Simulation summary

Compound  Symmetry  Theory  ħω_p [eV]  Square root of the mean-square Fermi velocity [×10⁵ m/s]  λ × ρ0 [×10⁻¹⁶ Ω m²]  ωp,min [eV]  ħω_p (max) [eV]  ρλ product along the best axis [×10⁻¹⁶ Ω m²]
Ga3Co8Fe4Si  R-3m  r2SCAN  5.54  7.49  13.4  5.25  5.67  12.6